First-principles data

* H-terminated Ge(100)-(2×1), one H per dimer atom, etch step (*Ge)2(*GeH)GeCl + Cl(g) → (*Ge)2GeCl2 + *GeH• (Cl• breaking the Ge-Ge dimer bond), A = 1.28 nm² per surface cell: r²SCAN+rVV10 (remark: its electronic state is in doubt; the etchant has already bound at the start; the saddle may be that of another motion; without the halogen atom's spin-orbit coupling) ZPE correction to the transition-state energy (vs. separated reactants) 0.01 eV
* one adsorbed Rh atom on an W(100) substrate: RPBE (remark: the same calculation in r2SCAN+rVV10 missed its lab check on metal adatoms) adatom adsorption energy, E_ads = E(slab+atom) − E(slab) − E(atom) -5.879 eV
* clean Ir(111) surface, band of the C-C stretch of CH bonded to two C and Ir (mixed with the skeletal bend at Ir bonded to two C and 9 Ir; the 3rd highest in wavenumber of 3 such; one mode per cell) at the reacting site after the step RuCp2 → Ru(C5H5)* + C5H5*, A_cell = 1.0 nm²: r²SCAN+rVV10 (remark: not checked against measurements; the product may have lower forms) IR intensity per cell from the dynamic dipole normal to the surface 0.9 km/mol
* amorphous Ga-Zn oxide (Ga:Zn = 5:1), Ga atom (with a share of the trapped electrons; neighbours O at 1.86, 1.90 and 1.91 Å; nearest metal Ga at 2.61 Å; 3.68 Å from the defect) at interstitial H (charge -1; as a hydroxyl; nearest metals Ga at 2.4 Å, Ga at 2.6 Å, Zn at 2.7 Å, Ga at 3.0 Å and Ga at 3.2 Å): HSE06 on r²SCAN geometries (remark: such values missed their lab check; a learned potential made the glass; metals trap two of the electrons; includes a lasting rearrangement of the glass) C_Q(⁷¹Ga) -25.1 MHz, asymmetry parameter of the nuclear quadrupole interaction 0.36